Calculations on the TiSi2-type titanium digermanide(001) surface (6.6 Å film) with DFT-PBEsol yield a work function of 4.10 eV.

With DFT (LDA), we obtain for a film with its surfaces parallel to the (100) planes of manganese phosphide (about 8 Å thick, with B for the outermost P) a work function of 5.44 eV.

Calculations on the CaF2-type platinum dialuminide(111) surface (13.6 Å film) with DFT-r2SCAN yield a work function of 4.23 eV.

With RPBE, we obtain for the (11-20) surface of Ni2SeS [P-6m2] (3.6 Å film) a work function of 4.63 eV.

With revPBE, we obtain for a sheet of Hf2ZrSnSe8 a work function of 5.87 eV.

With DFT-PBEsol, we obtain for the (100) surface of RhGe [Pnma] (8.6 Å film) a work function of 4.68 eV.

With DFT-r2SCAN, we obtain for the orthorhombic La$_2$Co$_3$(110) surface [Cmce] (8.5 Å film) a work function of 3.01 eV.

With PW91, we obtain for the rhombohedral Fe$_2$Ni$_2$AsP(11-20) surface [R-3m] (3.7 Å film) a work function of 4.27 eV.

Calculations on the orthorhombic Ni$_3$Sn(100) surface [Pmmn] (8.4 Å film) with DFT-PBEsol yield a work function of 4.85 eV.

Calculations on the orthorhombic TiNbSi$_4$(110) surface [F222] (4.1 Å film) with DFT-PBEsol yield a work function of 4.19 eV.

Calculations on a film with its surfaces parallel to the (110) planes of iron mononitride (about 9 Å thick, with Ni for the outermost Fe) with DFT-PBE yield a work function of 4.91 eV.

With DFT-PBE, we obtain for a neutral missing tellurium atom in a sheet of HfSeTe (under +4.8% of biaxial strain in its plane, 36-atom cell) a work function of 4.55 eV.

With DFT-PBE, we obtain for the (111) surface of L12 Fe3Ni [Pm-3m] (6.2 Å film) a work function of 4.79 eV.

With DFT-r2SCAN, we obtain for the orthorhombic Ti$_4$VN$_5$(001) surface [Immm] (22.2 Å film) a work function of 3.04 eV.

With DFT-PBEsol, we obtain for the hexagonal LiFeN(11-20) surface [P6$_3$mc] (8.8 Å film) (remark: doubtful) a work function of 3.61 eV.

Calculations on the (010) surface of ZrGa2 [Cmmm] (19.5 Å film) with DFT-PBE yield a work function of 3.91 eV.